Simulation summary

With DFT-r2SCAN, we obtain for Dy on AlAs(110) an interfacial energy γ of -3.20 J m⁻².